{"compound": "RuSi", "space_group": "Pm-3m", "system": "in compression along [111], other stresses relaxed", "method": "DFT-r2SCAN", "distance between the Ru-Si neighbours that the load stretches most (at 10% compressive strain) [Å]": 2.581}